DFT results

Crystal; Symmetry; Method; Remark; Calculated E_g sampled on the k-grid (possibly larger than the full-zone gap, set to 0 when less than 0.1 eV) [eV]
Ba5CoCr4O14; P-3m1; PBE+U; -; 0.00
Sr5Ni2Cr3O14; C2/m; PBE+U; -; 0.81
NaFe2AgF7; Imma; PBE+U; -; 1.40
TmGdMo12P7; P-6; PBE+U; 4f levels left out; 0.00
SrNi2HfO6; R-3c; PBE+U; -; 0.00
ScFe2O4; I41/a; r²SCAN; -; 0.00
Li2MnZrF8; I-4; PBE+U; -; 4.97
Sm2Mn2Fe13Al2; C2/m; PBE; 4f levels left out; 0.00